First-principles data

In3GaS3Se3 in R3 (-1% biaxial strain in the (0001) plane) was studied in GGA-PBEsol, where its energy difference ΔE with respect to the unstrained lattice equals 2.031 meV atom⁻¹ and its average in-plane stress (tensile positive) equals -1.452 GPa.
SnIrTe in P2$_1$/c (under biaxial strain of -3% in the (001) plane) was studied in r²SCAN (remark: doubtful: two programs disagree under PBEsol), where its energy difference ΔE with respect to the unstrained lattice equals 36.29 meV atom⁻¹.
rhombohedral Al$_4$C$_3$ (under biaxial strain of -1.5% in the (11$\bar{2}$0) plane) was studied in GGA-PBEsol, where its energy difference ΔE with respect to the unstrained lattice equals 6.095 meV atom⁻¹ and its average in-plane stress (tensile positive) equals -5.589 GPa.
spinel TiS$_2$ ([110], [001] shear strain component = +6.75%) was studied in BEEF-vdW, where its energy difference ΔE with respect to the unstrained lattice equals 10.70 meV atom⁻¹ and its shear component of the stress tensor equals 2.576 GPa.
Within DFT-LDA, AlBN$_2$ in R3m (+1.6% strain along [0001], no Poisson relaxation) is found to have an energy difference ΔE with respect to the unstrained lattice of 4.370 meV atom⁻¹ and a uniaxial stress (tension positive) of 10.78 GPa.
Within r²SCAN, Hg$_2$Cd$_3$MgTe$_6$ in P3m1 (+2.4% [1$\bar{1}$00] uniaxial strain) is found to have an energy difference ΔE with respect to the unstrained lattice of 2.406 meV atom⁻¹ and a uniaxial stress (tension positive) of 0.930 GPa.
Be$_2$LiNaSb$_2$ in P$\bar{3}$m1 (+1.2% [11$\bar{2}$0] uniaxial strain) was studied in PET-OMAD-S (machine-learned potential), where its energy difference ΔE with respect to the unstrained lattice equals 0.760 meV atom⁻¹ and its uniaxial stress (tension positive) equals 1.021 GPa.
Within PET-MAD-S 1.6 (machine-learned potential), HfSiO$_4$ in I4$_1$/amd ([110], [001] shear strain component = +3%) is found to have an energy difference ΔE with respect to the unstrained lattice of 3.481 meV atom⁻¹ and a shear component of the stress tensor of 3.453 GPa.
Within SevenNet-0 (machine-learned potential), GaAu$_2$BaGe in I$\bar{4}$m2 (under biaxial strain of -2.25% in the (110) plane) is found to have an energy difference ΔE with respect to the unstrained lattice of 4.565 meV atom⁻¹ and an average in-plane stress (tensile positive) of -1.357 GPa.
HgNa$_2$Se$_2$ in I4/mmm (under biaxial strain of -0.8% in the (001) plane) was studied in GGA-PBEsol, where its energy difference ΔE with respect to the unstrained lattice equals 0.609 meV atom⁻¹ and its average in-plane stress (tensile positive) equals -0.427 GPa.
B5N3PAs in Imm2 (+2.25% shear strain between [001] and [100]) was studied in SG4, where its energy difference ΔE with respect to the unstrained lattice equals 3.186 meV atom⁻¹ and its shear component of the stress tensor equals 5.536 GPa.
YAlF6 in Fm-3m (+3% biaxial strain in the (001) plane) was studied in r²SCAN, where its energy difference ΔE with respect to the unstrained lattice equals 21.79 meV atom⁻¹ and its average in-plane stress (tensile positive) equals 6.880 GPa.
Within rVV10, AuC$_2$N$_3$ in Cmcm (under biaxial strain of -1.2% in the (001) plane) is found to have an energy difference ΔE with respect to the unstrained lattice of 0.522 meV atom⁻¹ and an average in-plane stress (tensile positive) of -0.512 GPa.
GeSi3 in I-42d (+3% uniaxial strain along [100]) was studied in MACE-MPA-0 (machine-learned potential), where its energy difference ΔE with respect to the unstrained lattice equals 5.038 meV atom⁻¹ and its uniaxial stress (tension positive) equals 2.639 GPa.
InScN$_2$ in P$\bar{4}$m2 (+1.5% [001] uniaxial strain) was studied in GGA-PBEsol, where its energy difference ΔE with respect to the unstrained lattice equals 0.699 meV atom⁻¹ and its uniaxial stress (tension positive) equals 1.106 GPa.
Within r²SCAN, wurtzite CdS in P6$_3$mc (+2% strain along [0001], no Poisson relaxation) is found to have an energy difference ΔE with respect to the unstrained lattice of 2.945 meV atom⁻¹ and a uniaxial stress (tension positive) of 1.842 GPa.
Within MACE-MPA-0 (machine-learned potential), AgNb$_5$ in Cmmm (+3% [100] uniaxial strain) is found to have an energy difference ΔE with respect to the unstrained lattice of 5.090 meV atom⁻¹ and a uniaxial stress (tension positive) of 3.074 GPa.
Within LAK, Mg$_2$SeTe in R$\bar{3}$m (+1% strain along [1$\bar{1}$00], no Poisson relaxation) is found to have an energy difference ΔE with respect to the unstrained lattice of 0.760 meV atom⁻¹ and a uniaxial stress (tension positive) of 1.036 GPa.
ZrHgCu$_2$Se$_2$Te$_2$ in Fmm2 (under biaxial strain of -1% in the (100) plane) was studied in DFT-LDA, where its energy difference ΔE with respect to the unstrained lattice equals 1.387 meV atom⁻¹ and its average in-plane stress (tensile positive) equals -0.849 GPa.
Within PET-OMat-S (machine-learned potential), BiAlGaSb in Cc ([001], [010] shear strain component = +4.5%) is found to have an energy difference ΔE with respect to the unstrained lattice of 5.170 meV atom⁻¹ and a shear component of the stress tensor of 1.175 GPa.
Within r2SCAN+rVV10, KRbIn2As2O in Cm (+2.25% shear strain between [010] and [100]) is found to have an energy difference ΔE with respect to the unstrained lattice of 0.876 meV atom⁻¹ and a shear component of the stress tensor of 0.476 GPa.
Within CHGNet 0.3.0 (machine-learned potential), InY$_2$RbS$_4$ in P$\bar{6}$m2 (+2% (11$\bar{2}$0) biaxial strain, out-of-plane dimension fixed) is found to have an energy difference ΔE with respect to the unstrained lattice of 2.271 meV atom⁻¹ and an average in-plane stress (tensile positive) of 1.074 GPa.
Within SCAN+rVV10, LuFrSe$_2$ in R$\bar{3}$m (+1.6% (10$\bar{1}$0) biaxial strain, out-of-plane dimension fixed) is found to have an energy difference ΔE with respect to the unstrained lattice of 4.851 meV atom⁻¹ and an average in-plane stress (tensile positive) of 1.548 GPa.
Al$_2$MgO$_4$ spinel (under biaxial strain of -0.8% in the (111) plane) was studied in r²SCAN, where its energy difference ΔE with respect to the unstrained lattice equals 1.924 meV atom⁻¹ and its average in-plane stress (tensile positive) equals -3.800 GPa.